Simulation summary

| Formula | Symmetry | Functional | Energy of formation [eV/atom] |
|---|---|---|---|
| tetragonal CdOSZn | P4/nmm | PBEsol | -0.80 |
| orthorhombic Pb3SeTe2 | Immm | PBEsol | -0.42 |
| Au2AgZn | R-3m | r²SCAN+D3(BJ) | -0.09 |
| cubic AlCoNiTi | F-43m | OFR2 | -0.61 |